First-principles data

| Crystal | System | Theory | Integrated spin magnetization in the atom's Voronoi volume [electrons] | s-projected spin magnetization within the atom's PAW sphere [electrons] | p-projected spin magnetization within the atom's PAW sphere [electrons] | Nd↑ − Nd↓ in the atom's PAW sphere [electrons] |
|---|---|---|---|---|---|---|
| 4H-CSi | Hg_Si, 4H polytype, charge 0, spin 1, on the hexagonal site of Si, about Cs symmetry, nucleus: Si with 4 C at 1.86 to 1.89 Å, 3.8 Å from the atom with the most spin, mean of 2 alike | DFT-HSE06 | 0.010 | -0.003 | -0.003 | 0.011 |